DFT results

When Al diffusion along the coincidence interface of Rh(111) with O-terminated α-quartz SiO2(0001) (matched at 13:4 surface cells, rotated by 13.9°, SiO2 strained by -1.5% and -1.5%) is calculated with DFT-PBEsol (remark: the same calculation in r2SCAN missed its lab check; an idealized interface; metastable, as the host can rebuild around the defect), the ΔE for moving the solute from its most stable bulk Rh site to the segregation site (negative = downhill) is -2.47 eV.